Calculated properties

Calculations on Al(Me-AMD)(C2H5)2 adsorbed on Al/Ru-terminated RuAl(110) (Me-amd: N,N'-dimethylacetamidinate) with r²SCAN+rVV10//rev-vdW-DF2 (remark: the same calculation in rev-vdW-DF2 missed its lab check on binding energies; the slab's lower magnetic state isn't used) yield a free energy of adsorption with harmonic vibrational contributions at 200 °C and 10 Pa of -1.06 eV, a free energy of adsorption with harmonic vibrational contributions at 300 °C and 10 Pa of -0.70 eV and a free energy of adsorption with harmonic vibrational contributions at 400 °C and 10 Pa of -0.33 eV.